Computed values

Within vdW-DF3-opt2, BiAg6AsO8 (space group R3, #146) (remark: doubtful: it includes the strain energy of another functional's geometry) is found to have an energy of mixing from Ag3AsO4 and Ag3BiO4 in the R3c structure of 52.34 meV/atom.